DFT results

r²SCAN gives substitutional tin on the aluminum site (Sn_Al) in intermetallic CoNiCuAl (F4̄3m, No. 216) (1/8 substitution) a substitution energy of 1.19 eV.
TM predicts that substitutional sodium on the strontium site (Na_Sr) (8-fold site) in beta-distrontium silicate (P2₁/c, No. 14) (1/8 substitution) (remark: doubtful: it includes the strain energy of another functional's geometry) has a substitution energy of 4.78 eV.
SOGGA11 gives substitutional indium on the palladium site (In_Pd) (site 1 of 3) in calcium palladium zinc germanide (Ca₂Pd₄ZnGe₃) (P4̄m2, No. 115) (1/16 substitution) (remark: doubtful: it includes the strain energy of another functional's geometry) a substitution energy of 1.09 eV.
HSE06 predicts that V substituting for W (site 2 of 2) in Ta2W3C5 (Cm) (1 in 9) has a substitution energy of 0.39 eV.
HSE06 predicts that substitutional gold on the zinc site (Au_Zn) in intermetallic MgHfZn₂ (Fm3̄m, No. 225) (1/16 substitution) has a substitution energy of -1.09 eV.
r²SCAN gives substitutional molybdenum on the germanium site (Mo_Ge) (next to 3 Co and 6 Ti) in titanium cobalt germanide (TiCoGe) (P31m, No. 157) (1/9 substitution) (remark: doubtful: the reference from which the result counts may be unsound) a substitution energy of 3.24 eV.
HSE06 gives substitutional oxygen on the nitrogen site (O_N) (site 4 of 4) in gallium aluminum nitride (GaAl₃N₄) (Cc, No. 9) (1/16 substitution) (remark: doubtful: it includes the strain energy of another functional's geometry) a substitution energy of -0.27 eV.
PBEsol predicts that substitutional molybdenum on the vanadium site (Mo_V) in intermetallic Ta₅VSn₂ (P4̄m2, No. 115) (1/4 substitution) has a substitution energy of -0.26 eV.
r2SCAN+rVV10+SOC predicts that substitutional copper on the tin site (Cu_Sn) in SnSb₂Te₄ (R3̄m, No. 166) (1/4 substitution) (remark: doubtful: it includes the strain energy of another functional's geometry) has a substitution energy of 0.95 eV.
r2SCAN+D3(BJ)-ATM gives substitutional zinc on the cadmium site (Zn_Cd) (next to 1 Se and 3 Te) in Cd₂SeTe (P3m1, No. 156) (1/16 substitution) (remark: doubtful: it includes the strain energy of another functional's geometry) a substitution energy of -0.10 eV.
r²SCAN gives substitutional selenium on the fluorine site (Se_F) in lanthanum sulfofluoride (P6̄m2, No. 187) (1/18 substitution) a substitution energy of 7.42 eV.
LDA gives substitutional nickel on the palladium site (Ni_Pd) in a sheet of iron palladium oxide (FePd₂O₆) (1/8 substitution) (remark: doubtful: it includes the strain energy of another functional's geometry) a substitution energy of -1.87 eV.
TPSS predicts that substitutional lanthanum on the barium site (La_Ba) in barium silicide (R3̄m, No. 166) (1/8 substitution) (remark: doubtful: it includes the strain energy of another functional's geometry) has a substitution energy of -0.41 eV.
HSE06 gives substitutional platinum on the silver site (Pt_Ag) (next to 8 Ca) in intermetallic Ca₆IrAg₅ (C2/m, No. 12) (1/15 substitution) a substitution energy of -1.36 eV.
PET-OMAD-S (machine-learned potential) gives Ti substituting for Ta (site 1 of 2) in TaRh (Pmma) (1 in 12) a substitution energy of -0.46 eV.
r2SCAN+rVV10 gives In substituting for Sn in Zn2SnSe4 (I-4) (1 in 5) a substitution energy of 0.35 eV.